First-principles data

rev-vdW-DF2 run on NO adsorbed on Si/Ti-terminated Ti₅Si₃(0001), in-plane cell area 1.44 nm² finished: Φ at 2.1 adsorbates per nm² = 4.76 eV, average Bader charge per adsorbate at a coverage of 2.1 nm⁻² = -1.45 e, Φ at 2.8 adsorbates per nm² = 5.17 eV, Φ at 3.5 adsorbates per nm² = 5.41 eV, average Bader charge per adsorbate at a coverage of 3.5 nm⁻² = -1.55 e
r2SCAN + T-matrix run on zinc-blende Ge₀.₅Si₀.₅, Pd-on-Si substitution, ordered model, charge q = 0 (remark: not checked against measurements; rough, as its electronic state depends on the k-points; the real, disordered material conducts heat much less well; rough, as an atom is too loosely held to be harmonic) finished: lowest-lying phonon scattering resonance frequency, phase-shift derived, sharp or broad = 0.37 THz
harmonic transition-state theory on r2SCAN+rVV10//rev-vdW-DF2 run on reaction RuCp2* → Ru(cyclo[CCHCHCHCH])(Cp)* + H* on Ru(10-15) precovered with 1.8 (Cp) per nm², in-plane cell area 1.69 nm² (remark: the same calculation in rev-vdW-DF2 missed its lab check on clean surfaces' barriers; an adsorbate's ring lies on the surface, and has nearly left its metal; may be too fast, as any rise to the separated fragments isn't counted) finished: lg(k_fwd/s⁻¹) at 200 °C = 10.2, lg(k_fwd/s⁻¹) at 300 °C = 10.7, lg(k_fwd/s⁻¹) at 400 °C = 11.1
HSE06 ΔSCF on r2SCAN+rVV10 geometries run on surface-hydroxylated (0001) α-Al₂O₃ (areal density of bridging OH = 15.3 nm⁻²), C atom (in a molecule with no bond to the surface; bonded to 2 H, N and C) of intact adsorbed BuNH2, areal coverage of 0.73 per square nanometer (remark: not checked against measurements) finished: core-level C 1s binding-energy shift (relative to C bonded to 2 H, N and C in gaseous BuNH2) = -0.89 eV